Relaxed structures from a DFT study of a vacancy of Ge next to a vacancy of O in GeO2 (P3121)

They can include metastable forms, forms that only their symmetry keeps from distorting, and reference structures, such as a clean host or a free molecule. Many lattices were held, and may come from another functional. Learned potentials proposed many of the starting structures, and made any amorphous part.

A supercell with the defect (41 Ge and 83 O atoms, charge +1, net moment 1 μB), relaxed in HSE06:
124
Lattice="-2.4936 4.3191 -11.3491 12.4682 -4.3191 0 -9.9746 -8.6383 0" pbc="T T T"
Ge 1.261 -6.27 -11.313
Ge -6.127 -1.938 -11.315
O 8.121 -0.434 -11.015
O -6.796 -0.405 -10.852
O 3.247 -0.408 -10.879
O -9.374 -4.747 -10.844
O -4.271 -4.691 -10.817
O 0.81 -4.687 -10.815
O -1.731 -0.347 -10.84
O -3.753 -7.303 -9.969
O -1.323 -2.994 -10.001
O 3.732 -2.974 -9.965
O 1.231 1.338 -9.984
O -3.783 1.357 -10.005
O -6.225 -2.952 -9.903
O 1.065 -7.343 -9.773
Ge 7.242 -0.014 -9.573
Ge -0.204 -4.186 -9.47
Ge 2.262 0.019 -9.503
Ge -2.735 0.075 -9.473
Ge -10.168 -4.371 -9.366
Ge -5.221 -4.281 -9.41
Ge 4.752 -4.279 -9.443
O -1.069 -5.629 -8.979
O -3.718 -1.274 -8.999
O 1.229 -1.27 -8.962
O -6.262 -5.578 -8.908
O 3.736 -5.573 -8.872
O 6.213 -1.234 -8.918
O -1.309 3.094 -8.788
O -1.477 -8.304 -8.389
Ge -0.294 -7.067 -8.441
O -9.131 -3.868 -8.093
O -4.175 -3.879 -8.078
O 5.796 -3.877 -8.107
O 0.791 -3.836 -8.101
O 3.247 0.42 -8.125
O -1.777 0.473 -8.07
Ge -6.07 -6.702 -7.583
Ge -3.519 -2.335 -7.636
Ge 1.413 -2.298 -7.568
Ge 6.394 -2.336 -7.577
Ge 3.966 -6.654 -7.529
Ge -1.176 1.971 -7.437
O -4.355 -6.921 -7.188
O -6.873 -2.633 -7.052
O 3.051 -2.578 -7.084
O -1.869 -2.55 -7.133
O 8.038 -2.497 -7.055
O 0.644 -7.115 -7.023
O 0.487 1.744 -6.991
O -6.896 -6.14 -6.156
O 3.078 -6.052 -6.155
O 5.548 -1.767 -6.169
O -4.346 -1.699 -6.241
O 0.567 -1.659 -6.184
O 0.471 -10.298 -6.082
Ge 1.433 -6.324 -5.67
Ge -5.91 -2.178 -5.666
Ge 3.908 -2.024 -5.671
Ge -1.088 -1.91 -5.707
Ge -8.547 -6.313 -5.637
Ge 8.773 -1.849 -5.608
O 0.693 -4.816 -5.255
O -1.754 -0.394 -5.173
O 3.329 -9.085 -5.103
O -1.889 -8.951 -5.144
O 3.294 -0.507 -5.101
O 5.914 -5.066 -4.941
O -5.793 -3.612 -4.705
O -3.919 -5.974 -4.571
O 3.773 -3.214 -4.413
O -1.258 -3.036 -4.387
O -8.696 -7.384 -4.271
O 1.273 -7.382 -4.304
O 8.642 -2.998 -4.297
O -4.248 -7.327 -4.171
Ge -0.246 -4.343 -3.856
Ge 2.281 -8.694 -3.766
Ge -2.919 -8.49 -3.805
Ge 4.799 -4.452 -3.763
Ge 9.662 -4.333 -3.832
Ge 2.263 -0.085 -3.771
Ge -5.03 -4.812 -3.729
O 1.248 -9.998 -3.269
O 8.675 -5.684 -3.341
O -1.268 -5.641 -3.34
O 1.2 -1.377 -3.307
O 6.109 -1.23 -3.298
O 3.723 -5.71 -3.233
O -6.358 -5.681 -3.016
O -4.12 -4.046 -2.458
O 0.747 -3.965 -2.473
O -1.89 -8.134 -2.44
O 5.708 -3.867 -2.4
O 10.639 -3.937 -2.436
O -6.791 -8.374 -2.325
O 3.204 -8.295 -2.341
Ge -3.633 -2.451 -1.982
Ge 1.282 -11.054 -1.89
Ge -1.184 -6.637 -1.918
Ge 1.332 -2.425 -1.923
Ge 6.282 -2.297 -1.929
Ge 3.83 -6.751 -1.846
Ge -6.179 -6.859 -1.749
O -1.982 -2.662 -1.469
O 5.485 -6.964 -1.369
O 0.447 -6.9 -1.375
O 2.968 -2.649 -1.386
O 7.917 -2.533 -1.379
O -4.523 -7.01 -1.266
O 2.892 -11.342 -1.25
O -4.55 -10.281 -0.551
O 7.994 -6.111 -0.597
O 0.483 -1.754 -0.555
O 0.454 -10.353 -0.528
O 2.972 -6.072 -0.492
O -2.026 -5.962 -0.549
O -7.036 -6.302 -0.318
Ge -1.176 -1.979 -0.095
Ge -1.196 -10.55 -0.005
Ge 6.362 -6.276 -0.027
Ge 1.308 -6.225 -0.023
Ge 3.801 -1.95 -0.033
